[r²SCAN] AgPd(SO4)2 in P-1, #2: single-crystal elastic constant C24 = -1.9 GPa, single-crystal elastic constant C25 = 5.2 GPa, single-crystal elastic constant C26 = -0.8 GPa, single-crystal elastic constant C34 = 5.8 GPa, single-crystal elastic constant C35 = 3.1 GPa, single-crystal elastic constant C36 = 0.5 GPa
[r2SCAN+rVV10] gold aluminum telluride (AuAlTe2) in Cc, #9: single-crystal elastic constant C11 = 83.5 GPa, single-crystal elastic constant C12 = 14.3 GPa, single-crystal elastic constant C13 = 15.9 GPa, single-crystal elastic constant C22 = 17.2 GPa, single-crystal elastic constant C23 = 11.4 GPa, single-crystal elastic constant C33 = 30.4 GPa
[r2SCAN+rVV10] copper indium tin selenide (CuInSnSe4) in I-4, #82: single-crystal elastic constant C16 = 1.0 GPa
[r²SCAN] Mg5Ni4Cu intermetallic in P4/mmm, #123: single-crystal elastic constant C11 = 120 GPa, single-crystal elastic constant C12 = 70.8 GPa, single-crystal elastic constant C13 = 81.2 GPa, single-crystal elastic constant C33 = 121 GPa, single-crystal elastic constant C44 = 80.1 GPa, single-crystal elastic constant C66 = 70.6 GPa
[r²SCAN] CaLaInSn in Pmmm: single-crystal elastic constant C11 = 87.3 GPa, single-crystal elastic constant C12 = 38.1 GPa, single-crystal elastic constant C13 = 36.2 GPa, single-crystal elastic constant C22 = 81.8 GPa, single-crystal elastic constant C23 = 18.1 GPa, single-crystal elastic constant C33 = 75.7 GPa
[r²SCAN] Y6SnSe2S3 in C2/m, #12: single-crystal elastic constant C11 = 184 GPa, single-crystal elastic constant C12 = 29.8 GPa, single-crystal elastic constant C13 = 33.7 GPa, single-crystal elastic constant C22 = 137 GPa, single-crystal elastic constant C23 = 77.3 GPa, single-crystal elastic constant C33 = 138 GPa
[r2SCAN+U+rVV10] Fe5(TeO3)6Cl2 in P1, #1: single-crystal elastic constant C44 = 41.9 GPa, single-crystal elastic constant C55 = 47.2 GPa, single-crystal elastic constant C66 = 44.1 GPa, single-crystal elastic constant C14 = -11.6 GPa, single-crystal elastic constant C15 = 9.5 GPa, single-crystal elastic constant C16 = 9.6 GPa
[r²SCAN] calcium europium copper oxide (CaEu2Cu2O6) in C2/c, #15: single-crystal elastic constant C46 = 5.8 GPa
[r²SCAN] SrZn2Sn2 intermetallic in C2/m, #12: single-crystal elastic constant C44 = 34.3 GPa, single-crystal elastic constant C55 = 35.7 GPa, single-crystal elastic constant C66 = 43.1 GPa, single-crystal elastic constant C15 = 10.7 GPa, single-crystal elastic constant C25 = -4.0 GPa, single-crystal elastic constant C35 = -10.1 GPa
[r2SCAN+rVV10] C5H4LiNO3S in P-1, #2: single-crystal elastic constant C11 = 52.9 GPa, single-crystal elastic constant C12 = 12.9 GPa, single-crystal elastic constant C13 = 20.1 GPa, single-crystal elastic constant C22 = 25.9 GPa, single-crystal elastic constant C23 = 13.4 GPa, single-crystal elastic constant C33 = 24.3 GPa
[r²SCAN] platinum boride (Pt4B) in R-3m, #166: single-crystal elastic constant C11 = 377 GPa, single-crystal elastic constant C12 = 209 GPa, single-crystal elastic constant C13 = 171 GPa, single-crystal elastic constant C33 = 348 GPa, single-crystal elastic constant C44 = 24.8 GPa, single-crystal elastic constant C14 = -2.0 GPa
[r²SCAN] Ca2ScRhO6 in P21/c: single-crystal elastic constant C44 = 88.5 GPa, single-crystal elastic constant C55 = 68.5 GPa, single-crystal elastic constant C66 = 89.9 GPa, single-crystal elastic constant C15 = -2.8 GPa, single-crystal elastic constant C25 = -1.7 GPa, single-crystal elastic constant C35 = 2.0 GPa